At the r2SCAN+SOC level, the (110) surface of WPt2Ge3 [Pmc21] (10.1 Å film) shows a theoretical band gap of 0.00 eV.